DFT results

When an interstitial H atom adjacent to C incorporated on the O sublattice (Hᵢ–C_O) in bixbyite indium oxide (charge 0, spin 1/2, about C1 symmetry, nucleus: H with 1 C at 1.10 Å, part of the defect, 1.1 Å from the atom with the most spin) is calculated with HSE (remark: this charge is never the stable one), the isotropic ¹H hyperfine coupling a is -38.2 MHz, the axial ¹H hyperfine coupling b (A∥ = a + 2b) is -15.8 MHz, the net spin on the atom (in its Voronoi cell) is 0.066 electrons, the net s spin on the atom (in its PAW sphere) is -0.009 electrons and the net p spin on the atom (in its PAW sphere) is 0.006 electrons.
We ran HSE on Mg on C's site next to interstitial C in C (space group Fd-3m) (charge -1, spin 1/2, about Cs symmetry, nucleus: C with 4 C at 1.38 to 1.55 Å, 1.38 Å from the atom with the most spin) and found that its isotropic ¹³C hyperfine coupling a is -25.5 MHz, its axial ¹³C hyperfine coupling b (A∥ = a + 2b) is -1.73 MHz, its net spin on the atom (in its Voronoi cell) is 0.001 electrons, its net s spin on the atom (in its PAW sphere) is -0.004 electrons and its net p spin on the atom (in its PAW sphere) is -0.016 electrons.
When Sc incorporated on the Al sublattice (ScAl) in α-alumina (space group R3̄c, #167) (net spin 0 μB at charge 0 and 1 μB at charge -1) is calculated with HSE (remark: such energies were too low in their lab check), the vertical photoionization energy (electron release from charge -1) is 1.61 eV and the vertical emission energy if radiative (hole capture at charge -1) is 6.51 eV.
We ran PBEsol on HSE06 geometries on Au on Si's site next to interstitial Mn in diamond cubic Si (space group Fd-3m) (charge 0, spin 2, about Cs symmetry, nucleus: Si with 4 Si at 2.32 to 2.43 Å and 1 Mn at 2.50 Å, 2.5 Å from the atom with the most spin) (remark: sensitive to the k-mesh; the isotropic part lacks core polarization) and found that its isotropic ²⁹Si hyperfine coupling a is 2.94 MHz and its axial ²⁹Si hyperfine coupling b (A∥ = a + 2b) is 1.49 MHz.